Computed values

Task: estimate the r2SCAN+U+rVV10 result for the (0001) surface of CdCl2-type NiI2 (R-3m) (ending in I over Ni).
Answer: surface relaxation Δz of the outer I atoms (relative to the slab center, outward positive) 0.00 Å

Q: What does HSE give for substitutional S on the N site complexed with substitutional S on the N site (S_N–S_N) in BN (F-43m, #216)?
A: The metastable double donor level (2+/+) above Ev is 5.18 eV, the metastable double donor level (2+/+) below Ec is 0.61 eV, the metastable donor level (+/0) above Ev is 5.10 eV and the metastable donor level (+/0) below Ec is 0.69 eV.

Q: What does r2SCAN+rVV10 give for the (100) face of Ba3SnP3 (P21/c, #14) (top layer half a layer of Ba, then P)?
A: The surface energy is 0.69 J m-2.

Q: What does r²SCAN give for the (100) surface of BaPdGe3 (I4mm) (ending in BaPdGe3 over BaPdGe3)?
A: The electron work function is 3.56 eV.

Task: estimate the r²SCAN result for the (11-21) face of CaMn2As2 (P-3m1, #164) (top layer Mn, then As, from the bulk band edges).
Answer: ionization potential 4.18 eV

Q: What does r2SCAN+U give for the (111) face of FeSbO4 (Cmmm, #65) (top layer 2 O, then FeSb)?
A: The surface relaxation Δz of the outer O atoms (relative to the slab center, outward positive) is 0.00 Å.

Q: What does r²SCAN give for the (001) face of Sr2Ca3Ag2 (C2/m, #12) (top layer Ca, then Ag)?
A: The isotropic part of the surface stress tensor (positive for tension) is 0.3 N/m.

Q: What does r²SCAN give for the (010) surface of ZnGeAsP (Cc) (ending in ZnGeAsP over ZnGeAsP)?
A: The computed surface band gap is 0.55 eV.

Task: estimate the r2SCAN+rVV10 with HSE06 band edges result for substitutional Mg on the Al site (Mg_Al) in In3AlSb4 (I-42m, #121) (in the growth environment that most promotes this defect).
Answer: formation energy with the Fermi level at midgap 0.31 eV

Q: What does HSE give for the (0001) face of Cu3TaTe3Se (R3m, #160) (top layer Ta, then 3 Te, from the bulk band edges)?
A: The CBM depth below vacuum is 2.32 eV.

Task: estimate the r2SCAN+rVV10 result for the (001) face of BaSb2F12 (P-1, #2) (top layer F, then F and F).
Answer: cleavage energy per unit area 17.9 meV Å⁻² and isotropic part of the surface stress tensor (positive for tension) 0.1 N/m

Task: estimate the r2SCAN+rVV10 with HSE06 band edges result for a Se self-interstitial (Se_i) in Ge8Se7S (P-1, #2) (remark: further charges may be stable).
Answer: transition level (0/2-) above Ev 0.87 eV and transition level (0/2-) below Ec 0.54 eV

Task: estimate the r2SCAN+rVV10 with HSE06 band edges result for substitutional Ni on the Zr site (Ni_Zr) in 1T-ZrS2 (in the growth environment that most promotes this defect) (remark: further charges may be stable).
Answer: E_form at the VBM (q = 0) 1.94 eV, E_form at the VBM (q = -1) 2.73 eV and E_form at the VBM (q = -2) 3.81 eV

Task: estimate the HSE result for a H self-interstitial (H_i) in Sr(OH)2 (Pnma, #62).
Answer: transition level (+/-) above Ev 4.11 eV and transition level (+/-) below Ec 1.81 eV

Q: What does r2SCAN with HSE06 band edges give for Mg on Y's site in Ba2Y(CO3)2F3 (Pbcn) (remark: further charges may be stable)?
A: The acceptor level (0/-) above Ev is 2.12 eV and the acceptor level (0/-) below Ec is 5.25 eV.

Task: estimate the r²SCAN result for dilute-limit Bi incorporation in FeB-type TiSi (remark: it replaces Si).
Answer: solution energy E_sol at solute saturation 2.84 eV and volume change of the host lattice 14.5 Å³ per solute atom

Task: estimate the HSE result for substitutional Ga on the Si site complexed with substitutional S on the O site (Ga_Si–S_O) in α-quartz SiO2.
Answer: E_bind for Ga_Si (q = +1) + S_O (q = +1) -> (Ga_Si–S_O) (q = +2) (positive if bound) 4.00 eV, E_bind for Ga_Si (q = 0) + S_O (q = +1) -> (Ga_Si–S_O) (q = +1) (positive if bound) 2.80 eV, E_bind for Ga_Si (q = -1) + S_O (q = +1) -> (Ga_Si–S_O) (q = 0) (positive if bound) 2.03 eV and E_bind for Ga_Si (q = -1) + S_O (q = 0) -> (Ga_Si–S_O) (q = -1) (positive if bound) 0.72 eV

Task: estimate the HSE result for the (100) face of 3C-SiC (top layer Si, then C, from the bulk band edges).
Answer: CBM depth below vacuum 4.58 eV
When SiC (3C, F-43m) is measured, the electron affinity is 3.8 eV.

Q: What does r²SCAN give for the (110) face of TaH (Cccm, #66) (top layer half a layer of Ta, then TaH2)?
A: The isotropic part of the surface stress tensor (positive for tension) is 2.0 N/m.

Q: What does r2SCAN+rVV10 with HSE06 band edges give for Se vacancy in AgIn5Se8 (P-42m) (site 4n at 0.28 0.28 0.88)?
A: The number of unpaired electrons per defect of charge +1 is 1 and the number of unpaired electrons per defect of charge 0 is 0.00.

Task: estimate the r²SCAN result for a hole trapped by its own lattice distortion in MgGeTeO6 (P-31c, #163).
Answer: stabilisation energy of the self-trapped state 0.76 eV, energy level above the valence band maximum 1.93 eV, strain energy of the distorted lattice 1.17 eV and hopping activation energy Ea 0.13 eV

Task: estimate the DD-RSH-CAM result for interstitial Hf in Bi6HfO8(PO4)2 (C2) (remark: further charges may be stable).
Answer: donor level (+/0) above Ev 4.50 eV and donor level (+/0) below Ec 0.47 eV

Q: What does r²SCAN give for the (101) face of SrRhGe3 (I4mm, #107) (top layer Sr, then Ge and Rh and, on the other side, top layer Ge, then Ge and Rh)?
A: The average surface energy of the two slab faces is 1.04 J m-2 and the azimuthally averaged mean surface stress (tensile > 0) is 1.3 N/m.

Q: What does r2SCAN+rVV10 with HSE06 band edges give for substitutional N on the O site (N_O) in HTeO3 (Pna21, #33) (crystallographic site 4a located at 0.23, 0.0, 0.68)?
A: The number of unpaired electrons per defect of charge +1 is 0.00, the number of unpaired electrons per defect of charge 0 is 1 and the number of unpaired electrons per defect of charge -1 is 0.00.